DFT results

formula; space group; system; theory; remark; result
Cs₃IrO₄; #139; substitutional Rh on the Ir site, substitution level 1/4; HSE06; -; "computed energy separation between the highest filled and lowest empty states 1.006 eV; total magnetic moment per cell 8 μB; highest spin moment of any atom 0.854 μB"
Ta₂NbMo₁₃; #123; -; PBEsol; -; bulk modulus K 267 GPa
(101̄0)-oriented La₂Cu₃Ga₆ surface; #189; t_film = 13.1 Å; r2SCAN; doubtful: the cells may differ in a second way, such as a distortion that only some of them made, so their differences needn't come from the stated change; surface energy per unit area 1.18 J m⁻²
Zr₂VCo₂Cu; #12; -; PBEsol; -; bulk modulus K 177 GPa
Co₁₁Pb₃Si₂; #123; -; PBEsol+DMFT; -; "max. long-lived d moment (PM state) 1.635 μB; maximum instantaneous local moment of a d shell 1.828 μB; quasi-particle mass in units of the bare band mass 3.294"
Ba2HfSe4; I4/mmm; (100) surface, 5.1 Å film; r2SCAN; -; valence band maximum below the vacuum level 4.89 eV
AuCu₂NiSn₂; #12; -; PBEsol; -; wavenumber of the lowest-lying optical phonon at the Brillouin zone centre (negative if imaginary) 29.59 1/cm
Pd3NiSn6; P21/c; neutral Sn interstitial, 40-atom cell; optPBE-vdW; -; electronic density of states near the Fermi level (within about 0.4 eV) 0.409 states/eV per atom
(112̄0)-oriented CdZn₄Se₄Te surface; #160; t_film = 8.2 Å; HSE06; -; conduction band minimum below the vacuum level 3.56 eV
Ti₃VCo₄; #123; -; PBEsol; -; V/N 12.5 Å³ per atom
YRe4Si2; P42/mnm; (001) surface, 6.2 Å film; r2SCAN; -; work function Φ 4.68 eV
BaWN₃; #1; substitutional C on the N site (site 6 of 6), dopant: C, 8.33%; HISS; -; "computed widest DOS gap near the Fermi level EF 1.026 eV; computed energy separation between the highest filled and lowest empty states 1.026 eV; total magnetic moment per cell 1 μB; highest spin moment of any atom 0.156 μB"
Ti₃Si₅Ge; #5; -; PET-MAD-S 1.6 (machine-learned potential); -; "G_VRH 105.5 GPa; E_VRH 249.0 GPa; max. Γ phonon freq. (computed cell) 374.1 1/cm; mixing energy relative to TiSi₂ and TiGe₂ in the P6222 structure 11.87 meV atom⁻¹; νH 0.180; polycrystalline P-wave velocity 7.628 km s⁻¹"
(110)-oriented Ba₂AuP surface; #225; t_film = 11.0 Å; HSE06; -; computed band gap 0.97 eV
Zr₃Ta₄C₇; #2; -; HSEsol; -; electronic density of states near the Fermi level (within about 0.4 eV) 0.217 states/eV per atom
SnGeSSe; Pm; Bi substituting for Ge (next to 2 S and 1 Se), 25% Bi; LAK; -; "computed widest DOS gap near the Fermi level EF 0.421 eV; computed energy separation between the highest filled and lowest empty states 0.000 eV"
L12 Ni₃Si; -; substitutional Zn on the Ni site, substitution level 1/24; r2SCAN; -; electronic density of states near the Fermi level (within about 0.4 eV) 0.472 states/eV per atom
TiCoPdGa; I-4m2; Pb substituting for Ga, 1 in 8; PBEsol; -; electronic density of states near the Fermi level (within about 0.4 eV) 0.668 states/eV per atom
BaAg₂GeSe₃S; #8; -; SevenNet-l3i5 (machine-learned potential); -; E_form -0.74 eV/atom
PdIn₆; #123; substitutional Sn on the In site (site 1 of 3), substitution level 1/24; HSE06; -; electronic density of states near the Fermi level (within about 0.4 eV) 0.406 states/eV per atom
Ti₃GeO₈; #115; neutral missing Ge atom, 48-atom host supercell; DD-RSH-CAM; doubtful; computed widest DOS gap near the Fermi level EF 3.030 eV
BaCu₂GaS₄; #121; -; PBEsol; -; "electronic density of states near the Fermi level (within about 0.2 eV) 0.454 states/eV per atom; G_VRH 23.17 GPa; E_VRH 62.28 GPa; elastic stiffness coefficient c11 116.2 GPa; elastic stiffness coefficient c12 75.06 GPa; elastic stiffness coefficient c13 48.71 GPa"
In₇As₄Sb₃; #146; -; r2SCAN; -; "unit-cell parameter a 11.78 angstrom; unit-cell parameter c 10.91 angstrom"
PbBiAsO₅; #2; -; r2SCAN; -; computed band gap 3.53 eV
BaZnSeS; #10; -; HSE06; -; mixing energy relative to BaZnSe₂ and BaZnS₂ in the P42/m structure 0.133 meV atom⁻¹
(001)-oriented CaLa₂Zn surface; #71; t_film = 18.4 Å; r2SCAN; -; work function Φ 2.53 eV
Ru2Co3NiAl6; Pmmm; neutral Al vacancy (next to 6 Al, 4 Co, 2 Ni and 2 Ru), 24-atom cell; HISS; -; electronic density of states near the Fermi level (within about 0.4 eV) 0.238 states/eV per atom
AgAl5; P-3m1; Si substituting for Al (site 1 of 3), 1 in 20; r2SCAN; -; electronic density of states near the Fermi level (within about 0.4 eV) 0.359 states/eV per atom
Li₃Au₈; #12; -; OFR2; -; electronic density of states near the Fermi level (within about 0.4 eV) 0.257 states/eV per atom
(101̄0)-oriented Pd₂AgZn₆ surface; #189; t_film = 19.2 Å; r2SCAN; -; "average nearest-neighbor distance 2.610 angstrom; film thickness measured between the outermost atomic centers 17.64 angstrom; shortest interatomic distance 2.537 angstrom"
Rh2InSn; -; (100) film, about 9 Å thick ({110} on the underlying cubic axes), with Ga for the outermost In; vdW-DF2; -; work function Φ 4.56 eV
Ti₅Ru₃; -; (110) thin film, t ≈ 9 Å, outermost Ru atoms replaced with Ni; r2SCAN; -; work function Φ 4.03 eV